Simulation summary

YPdSn in Pnma, (101) surface / r2SCAN / surface energy: 1.1 J m-2
PbFCl-type yttrium sulfofluoride / HSE06 / calculated direct gap E$_{g}$^dir: 2.28 eV
Hg3 Rh2 Sc3 in P$\bar{6}$2m, (0001) surface plane / r2SCAN / surface energy: 1.3 J m-2
Ta3AlC in Cmcm, (010) surface / PBEsol / surface energy: 2.6 J m-2
Ag2 Ge1 Hg1 S1 Te3 in Cm, (110) surface plane / r2SCAN / surface energy: 0.2 J m-2
O32 Re1 Zr15 in P1, (230) surface plane / r2SCAN / surface energy: 1.3 J m-2
Cd5TeS4 in I-4 / r2SCAN / calculated energy band gap: 1.4 eV [experiment: CdS0.8Te0.2 (alloy): optical gap 2.0 eV (film, direct allowed transition, Tauc plot)]
Ba2DyV3O11 in P21/c / r2SCAN / crystal density: 4.97 g/cm3 / energy relative to the most stable decomposition products: 9 meV/atom
α-diboron trioxide in P3$_{1}$21 / HSE06 / calculated energy band gap: 8.5 eV [experiment: band gap 9.0 eV (α, hexagonal)]
Cu2 Li1 S4 Sb1 in I$\bar{4}$2m, (001) surface plane / r2SCAN / ionization potential: 5.3 eV
S1 Se1 Zn2 in P$\bar{4}$m2 / PBEsol / V/N: 21 Å³ per atom
Cl5 Pr1 Rb2 in Pnma / r²SCAN+rVV10 / crystal density: 3.46 g/cm3 / energy relative to the most stable decomposition products: -45 meV/atom
strontium silicofluoride in R$\bar{3}$ / HSEsol / V/N: 16 Å³ per atom
Al28 C35 Hf14 O1 in R3, no spin / r2SCAN / calculated energy band gap: 0.0 eV
Ag16 Al1 B8 Ga7 S32 in I$\bar{4}$ / r²SCANh / V/N: 19 Å³ per atom
Ga31 O48 Sb1 in P1, (101) surface plane / r2SCAN / surface energy: 1.1 J m-2
As2 O8 Pb1 Sr2 in R$\bar{3}$m / HSE06 with spin-orbit coupling / offset of the lowest direct bandgap above the fundamental bandgap (HSE06 hybrid functional with spin–orbit interaction): 0.35 eV / spin–orbit lowering of the HSE06 gap E$_{g}$: 0.41 eV
Ba1 Pt1 in P6$_{3}$/mmc / r²SCAN+rVV10 / shear modulus: 20 GPa / elastic modulus: 53 GPa
Ruddlesden-Popper Ba$_{2}$ZrO$_{4}$ in I4/mmm / PBEsol / Wulff-shape surface energy Σγ_hkl A$_{hkl}$/ΣA_hkl: 0.778 J m-2 / surface area fraction of the dominant form on the equilibrium crystal shape: 39 % / flatness of the minimum-surface-energy crystal shape: 1.36 / Wulff shape elongation: 1 / sphericity (Wulff construction): 0.88 / nanoparticle formation energy (size 5 nm): -3.071 eV/atom
Ni7 O21 Sr9 in R$\bar{3}$c / r²SCAN+U (on a learned potential's structures, which DFT didn't relax again where its forces were small, with any size correction from that potential's own relaxations) (remark: here with no correction for the supercell's size) / lowest energy barrier for long-range migration of interstitial Cu: 0.905 eV
Co4 Fe3 in I4/mmm / r2SCAN / magnetic moment per atom: 2.2 μB per atom
Hf5ZrN6 in C2/m, (201) surface / r2SCAN / surface energy: 2.0 J m-2
O6 Sc1 V2 in Cm / r²SCAN+U / crystal density: 3.99 g/cm3 / energy relative to the most stable decomposition products: 54 meV/atom
N1 Ti3 Zr1 in Pm$\bar{3}$m / r2SCAN / shear modulus: 68 GPa / elastic modulus: 179 GPa